Simulation summary

- ZrGe2O6 (space group C2/c), Bi incorporated on the Zr sublattice, 1 in 4: r2SCAN computed largest Eg near the Fermi energy 3.243 eV, computed highest occupied to lowest unoccupied eigenvalue gap 0.461 eV